Computed values

Compound & Symmetry & Case & Method & Shortest N-Re interatomic distance [Å] & d(N–nearest ideal Re site) [Å] & Nitrogen hopping distance [Å] \\
\hline
Re & P63/mmc & N migration by the interstitial mechanism, at the highest saddle for diffusion in three dimensions, N next to 4 Re & r2SCAN meta-GGA & 1.86 & 1.43 & 1.65 \\